crystal	case	functional	closest Cr-S distance [Å]	θ_S-Cr-S [deg]
gaseous CrS2⁺	quartet, rearranged, cation of: chromium disulfide	ωB97X-D3(BJ)	2.277	51